{"compound": "wurtzite InP", "space_group": "P63mc", "method": "GFN1-xTB (tight binding)", "elastic constant C44 [GPa]": 20.33, "Poisson's ratio (Hill average)": 0.332, "Vickers hardness (empirical estimate) [GPa]": 3.860, "longitudinal speed of sound in a polycrystal [km/s]": 4.739, "transverse speed of sound in a polycrystal [km/s]": 2.375, "elastic Debye temperature [K]": 265.3, "measured": "InP (F-43m): Poisson's ratio 0.36, longitudinal speed of sound 5.16 km/s, Debye temperature 321 K; InP (zincblende, F-43m): hardness 520 kgf/mm², transverse speed of sound 3.103 km/s (300 K, one of two shear modes)"}
{"compound": "ordered Cd0.8Hg0.2Se", "space_group": "I-4", "method": "MACE-MPA-0 (machine-learned potential)", "elastic constant C44 [GPa]": 19.17}
{"compound": "ZnLi6S4", "space_group": "P6_3mc", "method": "PET-OMAD-S (machine-learned potential)", "elastic constant C44 [GPa]": 14.54, "Poisson's ratio (Hill average)": 0.353, "longitudinal speed of sound in a polycrystal [km/s]": 5.025, "transverse speed of sound in a polycrystal [km/s]": 2.394, "elastic Debye temperature [K]": 319.6}
{"compound": "MoTiN2", "space_group": "P-3m1", "method": "PET-OMAD-S (machine-learned potential)", "elastic constant C44 [GPa]": 208.6, "Poisson's ratio (Hill average)": 0.246, "longitudinal speed of sound in a polycrystal [km/s]": 8.640, "transverse speed of sound in a polycrystal [km/s]": 5.017, "elastic Debye temperature [K]": 779.4}